{"formula": "interfacial Al at coincident Ir(111)/w-AlN(000-1) (N-terminated)", "case": "interfacial solute density of one atom per 0.77 nm², 4:3 surface cells in coincidence at 30°, AlN side strained by 1% and 1%", "xc": "r2SCAN", "remark": "not checked against measurements; an idealized interface, with no sites tried inside the AlN", "minimum segregation energy over all sites, relative to a substitutional site in bulk Ir (negative if bound) [eV]": -0.70}
{"formula": "Ge at the Σ3 (112)[1-10] symmetric tilt grain boundary in fcc Ir", "case": "one solute atom per 0.72 nm²", "xc": "RPBE", "remark": "the same calculation in r2SCAN missed its lab check", "minimum segregation energy over all sites, relative to a substitutional site in bulk Ir (negative if bound) [eV]": -0.56}